Computed values

Q: What does r2SCAN meta-GGA give for trigonal MgZnO2 (P3m1) (temperature: 300)?
A: The largest principal value of the r2SCAN BTE lattice thermal conductivity tensor at 300 K is 50.03 W m-1 K-1, the isotope-pure κ_ph at T = 300 K, averaged over directions (BTE, r2SCAN) is 49.18 W m-1 K-1, the Γ_4ph/Γ_total of heat-carrying phonons at 300 K (r2SCAN, BTE) is 6.9 %, the mean free path above which phonons carry half of the heat at 300 K (Boltzmann transport, r²SCAN) is 80.1 nm, the a-axis lattice thermal conductivity at 300 K (r2SCAN, phonon BTE) is 50.03 W m-1 K-1 and the κ_L along b at 300 K (r2SCAN, phonon BTE) is 50.03 W m-1 K-1.